Simulation summary

monoclinic HgZnSe2 (Cm), at 1 GPa; MN12-SX; calculated band gap: 0.9 eV
triclinic B6AsP3Sb2 (P1); DFT-r2SCAN; volume: 14 Å³ per atom
tetragonal ZrV3Ru4 (P4/mmm); DFT-r2SCAN; net magnetic moment: 0.3 μB per atom
hexagonal Pt3Zn (P-6m2); DFT-PBEsol; resistivity at 300 K: 9 μΩ cm
RhPt2Zn (Cmmm), -4.5% biaxial strain in the (001) plane; DFT-PBEsol; calculated band gap: 0.0 eV
Sr2AlNbO6 (Fm-3m); DFT-PBEsol; shear modulus (Hill average): 113.0 GPa; Young's modulus (Hill average): 280.6 GPa; elastic constant C11: 319.7 GPa; elastic constant C12: 111.8 GPa; elastic constant C44: 119.4 GPa
NaAgS (Cmme); DFT-PBEsol; transverse speed of sound in a polycrystal: 1.347 km/s; elastic Debye temperature: 158.1 K
Y2CuAu (Fm-3m); DFT-HSE06 (remark: without LO-TO splitting); highest zone-center phonon frequency: 165 cm⁻¹
D022 TaNi3 (I4/mmm); DFT-r2SCAN; density of states within about 0.2 eV of the Fermi level: 0.363 states/eV per atom; mean Fermi velocity: 4.522 10⁵ m/s; Drude plasma energy (mean over directions): 4.353 eV; Drude plasma energy (in the basal plane): 4.493 eV; Drude plasma energy (along c): 4.058 eV; resistivity times mean free path, ρλ (mean over directions): 13.31 10⁻¹⁶ Ω m²
TaCu5 (Cmmm); DFT-PBEsol; lowest optical phonon at the zone centre (negative if imaginary): 102.7 cm⁻¹
tetragonal TiSiO4 (I-4), +2% biaxial strain in the (001) plane; rigid-ion Morse (force field); energy relative to the unstrained cell: 4.291 meV/atom; mean in-plane stress, positive in tension: 1.705 GPa
NaBGeO4 (I-4); DFT-r2SCAN; volume: 11 Å³ per atom
tetragonal MgNa2SnTe4 (I-4); DFT-r2SCAN (remark: doubtful: it relaxed to a cell whose proportions differ from the given one's by over 8%); hole mass (harmonic mean over directions): 0.535 m_e
monoclinic Co2NiFe3 (C2/m); RPA@PBEsol (remark: doubtful: it includes the strain energy of another functional's geometry); formation energy: 0.0 eV per atom
monoclinic Na2HOBr (P21/m); DFT-r2SCAN; formation energy: -1.6 eV per atom
MgZn2Ge3 (Cmmm); DFT-PBEsol; bulk modulus: 69 GPa